{"compound": "orthorhombic NaCaSb", "space_group": "Pnma", "method": "the relaxation of a second structure type (r²SCAN)", "theoretical Kohn–Sham gap of the ZrBeSi-type polymorph relative to the original structure [eV]": -1.25, "relative volume change on going to the ZrBeSi-type phase [%]": -10.3}
{"compound": "cubic LaPtSb", "space_group": "F4̄3m", "method": "the relaxation of a second structure type (r²SCAN)", "theoretical Kohn–Sham gap of the ZrBeSi-type polymorph relative to the original structure [eV]": -0.32, "relative volume change on going to the ZrBeSi-type phase [%]": -4.1}